Calculated properties

With PBE+U, we obtain for Fe<sub>5</sub>Nd<sub>3</sub>GeO<sub>14</sub> (P3) a lattice constant a of 8.188 Å and a lattice constant c of 5.212 Å. Calculations on Ca<sub>2</sub>H<sub>2</sub>ClBr (P4mm) with PET-MAD-S 1.6+D3(BJ) (machine-learned potential) yield a lowest optical phonon at the zone centre (negative if imaginary) of 107.9 cm⁻¹. With MACE-MPA-0 (machine-learned potential), we obtain for Ca2FeNbO6 (P4/mmm) (remark: without LO-TO splitting) a top optical phonon of 704 cm⁻¹. With MACE-MPA-0+D3(BJ) (machine-learned potential), we obtain for the aluminum tantalum niobium oxide Al<sub>2</sub>TaNbO<sub>8</sub> (Cm) a bulk modulus of 173 GPa. Calculations on Ni3Zn3In2 (Pmm2) with vdW-DF-cx yield a volume of 14 Å³ per atom. With PBE, we obtain for In<sub>4</sub>PO<sub>4</sub>Cl (C2/m) a density of states within about 0.2 eV of the Fermi level of 0.281 states/eV per atom. With MACE-MPA-0 (machine-learned potential), we obtain for the lanthanum yttrium oxide La<sub>4</sub>Y<sub>2</sub>O<sub>9</sub> (C2/m) (biaxially strained by +2% in the (001) plane) a volume of 16 Å³ per atom. Calculations on the barium strontium titanium oxide BaSrTi<sub>2</sub>O<sub>6</sub> (Pmm2) (+2.25% uniaxial deformation along [100]) with PBEsol yield a volume of 12 Å³ per atom.